PW91 predicts that HfZrCN (P2/m, #10) (P2/m order with 25% unlike pairs) has a density of states within about 0.4 eV of the Fermi level of 0.241 states/eV per atom. DFT (LDA) gives Nb2Mo2SSe7 (P3m1, #156) a density of states within about 0.4 eV of the Fermi level of 0.390 states/eV per atom. DFT-PBE predicts that Li6In5Al (P3m1, #156) (at 5 GPa) has a density of states within about 0.4 eV of the Fermi level of 0.159 states/eV per atom. SCAN gives cubic MgTi2O4 (-1.6% biaxial strain in the (001) plane) a density of states within about 0.4 eV of the Fermi level of 0.571 states/eV per atom. BLYP gives WZrSi2O8 (Pm, #6) a density of states within about 0.4 eV of the Fermi level of 0.232 states/eV per atom. DFT-r2SCAN predicts that HfZr2TiSi4 (Pm) (remark: doubtful: the average over energy may be far from the value at the Fermi level itself, and can even change the other way) has a density of states within about 0.4 eV of the Fermi level of 0.312 states/eV per atom. PBE+D3(BJ) predicts that TaMo3S6Se2 (Pm) (-2% biaxial strain in the (001) plane) (remark: doubtful) has a density of states within about 0.4 eV of the Fermi level of 0.270 states/eV per atom. DFT-PBEsol gives Ni5Au7AgSb3 (Amm2) a density of states within about 0.4 eV of the Fermi level of 0.649 states/eV per atom. LAK predicts that CrMnPGe (Cm, #8) (-1% uniaxial strain along [100]) (remark: doubtful) has a density of states within about 0.4 eV of the Fermi level of 0.424 states/eV per atom and a largest spin moment on one atom of 2.663 μB. revTPSS gives W3Mo2Si10 (C2/m, #12) a density of states within about 0.4 eV of the Fermi level of 0.118 states/eV per atom. DFT-r2SCAN predicts that Ba2Cu3O4Cl2 (I4/mmm, #139) has a density of states within about 0.4 eV of the Fermi level of 0.294 states/eV per atom. GFN1-xTB (tight binding) predicts that Ge2C (P3m1, #156) (at 6 GPa) has a density of states within about 0.4 eV of the Fermi level of 0.134 states/eV per atom.